{"formula": "3C-carborundum", "sg": "No. 216", "case": "W at the Si position, charge-neutral, N↑ − N↓ = 2", "xc": "DFT-PBEsol", "remark": "from a small supercell, whose images affect the defect strongly", "tungsten–carbon distance for the 4 closest carbon neighbors [Å]": 2.01}